Simulation summary

We ran DFT (r2SCAN) on YRhGa3 in Pm-3m and found that its permittivity at 633 nm (ε1) is 7.5 and its permittivity at 633 nm (ε2) is 20. When Pt5Ga3 in Pbam is calculated with DFT (r2SCAN), the mean Bader basin volume (Pt) is 17.6 Å³ and the mean Bader basin volume (Ga) is 10.3 Å³. We ran DFT (r2SCAN) on AcAg(SeO4)2 in P-1 and found that its mean Bader basin volume (Ag) is 18.8 Å³, its mean Bader basin volume (Ac) is 20.7 Å³, its mean Bader basin volume (Se) is 8.3 Å³ and its mean Bader basin volume (O) is 14.8 Å³. When Rb2LaNpSe4 in P2/m is calculated with hybrid DFT (HSE06), the calculated least direct gap is 1.77 eV. When LaPdGa in P-62m is calculated with DFT (r2SCAN), the elastic constant (C11) is 109 GPa, the elastic constant (C12) is 56.9 GPa, the elastic constant (C13) is 72.9 GPa, the elastic constant (C33) is 151 GPa and the elastic constant (C44) is 38.3 GPa. When C12H18NiO4 in P-1 is calculated with hybrid DFT (HSE06), the calculated least direct gap is 3.71 eV and the calculated band gap with spin-orbit coupling is 3.64 eV. We ran DFT (r2SCAN) on Ca2RuP4 in Pbca and found that its mean Bader charge (Ca) is 1.44 e, its mean Bader charge (Ru) is 0.02 e and its mean Bader charge (P) is -0.72 e. We ran DFT (r2SCAN) on ordered Zr0.5Ti0.5N in P4/mmm and found that its electrons per atom (filled shells, Zr 4d) is 2.4, its band centre from the Fermi level (filled shells, Zr 4d) is -4.70 eV, its electrons per atom (filled shells, Ti 3d) is 2.5, its band centre from the Fermi level (filled shells, Ti 3d) is -3.41 eV, its electrons per atom (filled shells, N 2p) is 4.2 and its band centre from the Fermi level (filled shells, N 2p) is -5.28 eV. When La2RuZn in Amm2 is calculated with DFT (r2SCAN), the electrons per atom (filled shells, La 5d) is 2.3, the band centre from the Fermi level (filled shells, La 5d) is -1.72 eV, the electrons per atom (filled shells, La 4f) is 0.2, the band centre from the Fermi level (filled shells, La 4f) is -1.35 eV, the electrons per atom (filled shells, Ru 4d) is 7.5 and the band centre from the Fermi level (filled shells, Ru 4d) is -1.67 eV. We ran DFT (r2SCAN) on Zr2NbGa2 in P4/mbm and found that its resistivity times mean free path along worst axis is 19.4 ×10⁻¹⁶ Ω m². We ran r²SCAN+rVV10 on Cs2Ag2PdBr6 in C2/m and found that its energy above hull is 22 meV/atom, its cohesive energy is 2.96 eV/atom and its density is 5.07 g/cm³. We ran DFT (r2SCAN) on Sc2MgZn2 in P4/mbm and found that its resistivity times mean free path along worst axis is 28.8 ×10⁻¹⁶ Ω m².